Calculated properties

formula, space group, case, theory, result
Ni0.25Mg1.75V2O7, P21/c, random-alloy phase, r2SCAN+U, mean sizes of spin moments in atomic spheres (Ni) 1.69 μB
Mg0.875Mn0.125Te, P63mc, random alloy, r2SCAN+rVV10, mean sizes of spin moments in atomic spheres (Mn) 4.41 μB